## a-InGaZnO4 model prepared by cooling at 3 K/ps, O atom (bonded to 1 In and 3 Zn; 3.40 Å from the defect) at interstitial H (charge +1; as a hydroxyl; nearest metals Ga at 2.3 Å, Ga at 2.7 Å, In at 2.8 Å, Zn at 2.9 Å and In at 3.0 Å)
LAK on r2SCAN geometries results
remark: such values missed their lab check; a learned potential made the glass; includes a lasting rearrangement of the glass
¹⁷O C_Q: -2.07 MHz